Calculated properties

(2×1) Si(100) with one bromine atom chemisorbed on each atom of the surface dimers, etch step (*Si)2(*SiBr)SiBr + H2O(g) + H2O(g) → (*Si)2(*SiBr)Si(OH) + HBr(g) + H2O(g) (H2O replacing Br, with a second H2O as the proton's relay), simulation cell of 1.18 nm² by transition-state theory on HSE06-D3(BJ)//r²SCAN+rVV10 (remark: r2SCAN+rVV10 missed its lab check on barriers; the products lie above the transition state) => log10 of the rate constant in s⁻¹ for passage from the adsorbed state through the TS at 25 °C -2.4, log10 of the rate constant in s⁻¹ for passage from the adsorbed state through the TS at 250 °C 1.9, log10 of the rate constant in s⁻¹ for passage from the adsorbed state through the TS at 600 °C 4.1
otherwise clean (110)-oriented InP surface, reaction H* + H* → H2(g) (recombinative desorption) at two bonded surface atoms (In-H and P-H), A = 1.47 nm² per surface cell by ωB97M-V//r²SCAN+rVV10 (remark: not checked against measurements) => energy of reaction to the separated products 0.38 eV, reaction energy, final state = products on the surface before desorption 0.25 eV, desorption energy of the volatile product 0.12 eV
HF-induced Si–Si bond scission in the silicon model cluster Si(OH)3–SiH2SiH3 in the aqueous phase, microsolvated by 3 extra waters, 1 mol/L etchant, associative route by PBE0-D3(BJ)/SMD//B3LYP-D4 (remark: this method missed its lab check) => ΔGRC relative to isolated reactants (T = 25 °C) 14.2 kJ mol⁻¹, Gibbs energy of activation Δ‡G for TS1 measured from the isolated reactants (formation of the Si-F bond, 25 °C) 53.5 kJ mol⁻¹, Gibbs energy change from the separated reactants to the first intermediate (adduct) at 25 °C 34.4 kJ mol⁻¹, Gibbs free energy of TS2 (Si–Si bond cleavage) relative to the separated reactants at 25 °C 65.6 kJ mol⁻¹, ΔG(IM2) relative to isolated reactants (bond cleaved, new group on central atom, T = 25 °C) 45.7 kJ mol⁻¹, relative free energy of TS3 (2 H transfers, 25 °C, isolated reactants = 0) 45.3 kJ mol⁻¹
a-InGaZnO (In:Ga:Zn = 3:1:2), O atom (bonded to 2 In and 2 Ga; 3.72 Å from the defect) at an O vacancy holding two H (charge +2; as one H on metal and a hydroxyl; the missing O was bonded to 4 In; nearest metals In at 2.1 Å, In at 2.3 Å, In at 2.3 Å, In at 2.6 Å and Ga at 3.5 Å) by HSE06 on r²SCAN geometries (remark: such values missed their lab check; a learned potential made the glass) => ¹⁷O quadrupole coupling C_Q (eQV_zz/h) 3.67 MHz
the reaction CH3OH* → CH3* + OH* on Ru(0001) precovered with 11.8 O per nm², 1.02 nm² cell by rev-vdW-DF2 (remark: not checked against measurements) => reaction energy with each species adsorbed separately 0.44 eV
orthorhombic antipolar ZrO2 (space group No. 61, Pbca) containing calcium on 6.25% of its cation sites and charge-balancing oxygen vacancies on 3.12% of its O sites, in-plane cell vectors of the polar phase's (111) plane scaled by 0% biaxial strain, own orientation of lowest energy, one special quasi-random Zr30Ca2O62 cell by r²SCAN+rVV10 => effective coordination number around Ca 5.8, mean bond length around Ca 2.314 angstrom, effective coordination number around Zr 6.6, mean bond length around Zr 2.143 angstrom, effective coordination number around O 3.4, mean bond length around O 2.146 angstrom
bare Ir(111) substrate, ordered monolayer of the thiol C6HF5S (R-SH → RS* + ½ H2, R = pentafluorophenyl), coverage 3.14 molecules nm⁻², 2 per surface cell by rev-vdW-DF2 (remark: not checked against measurements) => bare-substrate work function 5.79 eV
first intermediate in the aqueous cleavage of the Si-N bond of Si(OSiH3)2(NH2)-NHSiH3 (a cluster model of silicon oxynitride) by HF with H3PO4, 3 further explicit waters, etchant at 1 mol/L, its parts already together, associative path; at this point: adduct by B3LYP-D4/C-PCM => Si(central)–N(leaving) bond length 1.718 angstrom
Sn at the grain boundary of a Σ13 (431)[-111] symmetric tilt bicrystal of bcc Mo, substitutional solute on the Mo site, 0.99 atoms nm⁻² by PBEsol + Landauer transport (remark: the same calculation in r2SCAN missed its lab check on pure metals' clean boundaries; may not be converged) => added area-specific resistance vs. the undoped boundary 0.027 fΩ m², Sharvin-corrected specific resistance 0.797 fΩ m², mean probability of electron backscattering at the interface 49.5 %, ballistic Landauer conductance per unit area 0.6207 ×10¹⁵ S/m²
titanium nitride (TiN) (Fm-3m), Ga_i migration by RPBE on r²SCAN geometries (remark: not checked against measurements) => migration energy for three-dimensional diffusion 1.26 eV, solution energy at the highest saddle point, relative to bulk Ga 11.30 eV
zircon-type ZrSiO4, phosphorus replacing silicon (P_Si), charge -2, spin 1/2, about C1 symmetry, nucleus: P with 3 O at 1.65 to 1.83 Å and 1 Si at 2.45 Å, part of the defect and with the most spin by r²SCAN on HSE06 geometries (remark: this charge is never the stable one) => net spin within the atom's Voronoi cell 0.476 electrons
individual Cr adatom at the Au(111) B-step with triangular microfacets by r²SCAN+rVV10 (remark: this method missed its lab check on barriers) => terrace hopping barrier, upper terrace 0.048 eV, migration barrier along the step bottom, by hopping 0.308 eV, energy barrier for an adatom at the upper step edge to hop down to the lower terrace 0.379 eV, excess energy of the hop-down transition state over the terrace-hop transition state 0.329 eV, step-descent barrier by exchange, from the upper step edge 0.119 eV, EES (exchange), descent saddle relative to terrace saddle 0.069 eV
neutral Lu atom interacting with a neutral Ta atom in vacuum, lowest-energy electronic solution found, vs. two non-interacting atoms by scalar-relativistic r²SCAN (remark: not checked against measurements) => interaction energy at a separation of 0.9 Å 429.0 eV, interaction energy at a separation of 1 Å 253.1 eV
amorphous In-Ga-Zn oxide (In:Ga:Zn = 1:1:4), In atom (bonded to 5 O; 2.90 Å from the defect) at interstitial H (charge -1; as H on metal; nearest metals Zn at 1.6 Å, Zn at 1.7 Å, In at 2.9 Å, In at 2.9 Å and Zn at 3.0 Å) by r2SCAN (remark: not checked against measurements; a learned potential made the glass; usually not the lowest form at this charge; without the cell's charged background, about 0.2 eV higher per unit of positive charge; with the core hole its sign may differ) => initial-state indium 1s core-electron binding energy minus its mean value in the film without defects -0.12 eV, initial-state chemical shift of the In 1s XPS binding energy from the same atom's defect-free value 0.09 eV
amorphous In-Zn-O with In:Zn = 1:5, In atom (bonded to 6 O at 2.08 to 2.52 Å), no defects, quench #5 by HSE06 on r²SCAN geometries (remark: such values missed their lab check, which had only other elements; a learned potential made the glass) => indium-115 quadrupolar coupling C_Q -196 MHz
a-InGaZnO (In:Ga:Zn = 5:1:3), Zn atom (neighbours O at 1.94, 1.95 and 1.97 Å; H at 1.66 Å; nearest metal Zn at 2.77 Å; 1.66 Å from the defect) at an O vacancy holding two H (charge 0; as two H on metals; the missing O was bonded to 2 In and 2 Zn; nearest metals In at 2.1 Å, Zn at 2.3 Å, In at 2.4 Å, Zn at 2.6 Å and Zn at 3.7 Å) by HSE06 on r²SCAN geometries (remark: such values missed their lab check; a learned potential made the glass) => ⁶⁷Zn quadrupole coupling C_Q (eQV_zz/h) 24.6 MHz, quadrupolar asymmetry 0.48